{"compound": "Cu3AgCd2Ge2Te8", "space_group": "C2", "method": "PET-MAD-S 1.6+D3(BJ) (machine-learned potential)", "formation energy per atom [eV per atom]": -0.20}
{"compound": "La2CoAg", "space_group": "P21/m", "system": "(010)-oriented surface, thickness t = 6.7 Å", "method": "r2SCAN+rVV10", "work function [eV]": 2.73}
{"compound": "Cs3KNiO4", "space_group": "Cm", "method": "HSE06", "volumetric mass density [g/cc]": 4.474, "⟨dNN⟩ [Å]": 2.269, "a-axis length [Å]": 10.37, "unit-cell edge length b [Å]": 6.514, "unit-cell edge length c [Å]": 6.812, "lattice parameter β (conventional cell) [°]": 115.3}
{"compound": "WRuCu2Al6", "space_group": "Amm2", "system": "(010) surface, 6.4 Å film", "method": "PET-OMAD-S (machine-learned potential)", "γ_surf [J/m^2]": 1.51}
{"compound": "Hf6Fe5Rh", "space_group": "C2/m", "system": "point defect Ta(Hf) (next to 6 Fe, 6 Hf and 2 Rh), 1 of 12 replaced", "method": "PBEsol", "DOS within ~0.4 eV of EF [states/eV per atom]": 0.673, "spin polarization around the Fermi energy [%]": 30.25, "total magnetization of the cell [μB]": 2.842, "maximum spin magnetic moment on a single atom [μB]": 0.509}
{"compound": "Co2AuCuSn4", "space_group": "P-3m1", "method": "PBEsol", "formation energy per atom [eV per atom]": -0.13}
{"compound": "Ra2AsI", "space_group": "R-3m", "method": "LDA", "remark": "doubtful", "hole effective mass mh* harmonically averaged over directions [m0]": 1.500}
{"compound": "TaCrGe", "system": "(10-10) film, about 12 Å thick (on the ordered crystal's own axes), with Nb for the outermost Ta", "method": "PBEsol", "DOS within ~0.2 eV of EF [states/eV per atom]": 0.617, "spin polarization around the Fermi energy [%]": -15.98, "maximum spin magnetic moment on a single atom [μB]": 2.088}
{"compound": "iron arsenide (FeAs)", "system": "(001) film, thickness ~9 Å, Bi replacing the outermost As atoms", "method": "PBEsol", "DOS within ~0.2 eV of EF [states/eV per atom]": 0.801, "spin polarization around the Fermi energy [%]": -41.97, "maximum spin magnetic moment on a single atom [μB]": 2.014}
{"compound": "Pt3NiCuAl3", "space_group": "R3", "system": "point defect Pd(Ni), 1 of 4 replaced", "method": "PBEsol", "DOS within ~0.4 eV of EF [states/eV per atom]": 0.413}
{"compound": "Ti4RuAlN2", "space_group": "P-6m2", "method": "r2SCAN+SOC", "DOS within ~0.2 eV of EF [states/eV per atom]": 0.557}
{"compound": "Sc2Au2Zn3", "space_group": "C2/m", "method": "PBEsol", "formation energy per atom [eV per atom]": -0.55}
{"compound": "Pt2Pd8Bi", "space_group": "C2/m", "system": "(100) surface, 20.7 Å film", "method": "PBEsol", "DOS within ~0.2 eV of EF [states/eV per atom]": 1.296}
{"compound": "MgCd2S3", "space_group": "Cmc21", "system": "(100) surface, 12.2 Å film", "method": "r2SCAN+D3(BJ)", "ionisation energy [eV]": 6.63}
{"compound": "In5Ga3Se8", "space_group": "Pm", "system": "neutral Se vacancy (site 8 of 8), 32-atom cell, from the pure elements", "method": "SevenNet-0+D3(BJ) (machine-learned potential)", "formation enthalpy [eV]": 2.00}
{"compound": "VHf2TaC4", "space_group": "R-3m", "system": "neutral point defect N(i), supercell size: 32 atoms", "method": "PBEsol", "DOS within ~0.4 eV of EF [states/eV per atom]": 0.323}
{"compound": "dehydroxylated pyrophyllite (Al2Si4O11)", "space_group": "P-1", "system": "sheet, 2 layers", "method": "HSE06+D3", "⟨dNN⟩ [Å]": 1.626, "height difference Δz between the highest and lowest atoms [Å]": 16.15, "average interlayer spacing [Å]": 9.368}
{"compound": "PdAsS", "space_group": "P213", "system": "(001) surface, 8.9 Å film", "method": "WC", "work function [eV]": 5.16}
{"compound": "RaPtCl6", "space_group": "R-3m", "method": "mBEEF", "V/N [Å3/atom]": 28.1}
{"compound": "SrCuTiH6", "space_group": "F-43m", "method": "PBEsol", "DOS within ~0.4 eV of EF [states/eV per atom]": 0.592, "spin polarization around the Fermi energy [%]": 67.21, "maximum spin magnetic moment on a single atom [μB]": 0.794}
{"compound": "RhPoBr", "space_group": "C2/m", "method": "BEEF-vdW", "compression modulus [GPa]": 17}
{"compound": "CaMn2NP", "system": "(100) film, thickness: approx. 7 Å, indexing: ordered cell", "method": "HSE12s", "calculated energy band gap [eV]": 0.00}
{"compound": "Y4Ga2N", "space_group": "I4/mmm", "method": "PET-OMat-S (machine-learned potential)", "remark": "without LO-TO splitting", "top zone-centre optical mode [1/cm]": 434}
{"compound": "MgZn5Te6", "space_group": "P3m1", "system": "Ga substituting for Zn (site 2 of 5), 1 in 15", "method": "HSE06", "remark": "doubtful: it includes the strain energy of another functional's geometry", "substitutional energy [eV]": 1.41}